{"formula": "amorphous In-Ga-O with In:Ga = 2:1", "case": "In atom (bonded to 5 O at 2.08 to 2.29 Å), quenched structure 1, no defects", "xc": "LAK on r2SCAN geometries", "remark": "such values missed their lab check, which had only other elements; a learned potential made the glass", "¹¹⁵In C_Q [MHz]": -195}
{"formula": "hydroxylated wurtzite ZnO(0001), with 5.6 bridging OH per nm²", "case": "reaction O-H* + Ga(NMe2)3 → O-Ga(NMe2)2* + HNMe2 (first ligand exchange), 1.08 nm² cell", "xc": "HSE06-D3(BJ)//r2SCAN+rVV10", "remark": "not checked against measurements; the polar slab has an unscreened field", "pre-reaction adsorption energy, negative when bound [eV]": -2.71, "net reaction energy including product desorption, from separated reactants to separated products [eV]": -2.33, "ΔE_rxn from the separated reactants to the separated products, at the most favourable site found [eV]": -2.42, "reaction energy excluding product desorption (separated reactants to adsorbed products) [eV]": -3.21, "E_des (product) [eV]": 0.88}